Simulation summary

formula & space group & case & functional & ionization energy [eV] \\
\hline
ordered Zr0.5Ti0.5Se2 & - & sheet & SCAN & 5.61 \\
InTaO3 & C2/m & (110) surface, 12.5 Å film & HISS & 6.09 \\
LuHOSe & #11 & (100) slab, 15.2 Å film & N12-SX & 5.48 \\
KHO & #14 & (010) slab, 9.8 Å film & HSEsol & 5.10 \\
Pd3V2S8 & #164 & sheet, 1 layer & rVV10 & 6.95 \\
CsY2TlSe4 & #187 & (11-20) slab, 10.3 Å film & optPBE-vdW & 4.34 \\
RuNbO4 & #109 & (110) slab, 7.2 Å film & HSE06 hybrid DFT & 7.07 \\
B-Ta2O5 & #15 & (110) slab, 9.1 Å film & GGA-PBEsol & 6.69 \\
Na3Ba3AsSb2 & #189 & (10-10) slab, 14.4 Å film & BEEF-vdW & 3.11 \\
LaBS3 & #11 & (100) slab, 20.1 Å film & r2SCAN meta-GGA & 5.76 \\
RbAuCdS2 & #54 & (001) slab, 13.9 Å film & r2SCAN meta-GGA & 3.53 \\
Ge2STe & P21/m & (010) surface, 4.0 Å film & GGA-PBEsol & 4.51 \\